{"formula": "hexagonal Mo3 N5 Ru2", "sg": "#187", "xc": "PET-MAD-S 1.6 (machine-learned potential)", "volume [Å³/atom]": 10.4}
{"formula": "tetragonal Mo1 W3", "sg": "#129", "xc": "optB88-vdW", "volume [Å³/atom]": 16.1}
{"formula": "tetragonal Co1 Ru1 Ta4", "sg": "#97", "xc": "r²SCAN", "volume [Å³/atom]": 16.2}
{"formula": "BaIn2", "sg": "Imma", "case": "-1.5% biaxial strain in the (001) plane", "xc": "WC", "volume [Å³/atom]": 31.0}
{"formula": "monoclinic F3 W1", "sg": "#12", "case": "under biaxial strain of +0.8% in the (001) plane", "xc": "rVV10", "volume [Å³/atom]": 12.3}
{"formula": "MgY2Rh2", "sg": "Immm", "case": "at 1.5 GPa", "xc": "GGA-PBEsol", "volume [Å³/atom]": 20.0}
{"formula": "cubic As1 Au3 Se4", "sg": "#215", "xc": "SCAN+rVV10", "volume [Å³/atom]": 24.8}
{"formula": "tetragonal S2 Te1 Zn3", "sg": "#119", "case": "under biaxial strain of +1.2% in the (001) plane", "xc": "GGA-PBEsol", "volume [Å³/atom]": 22.1}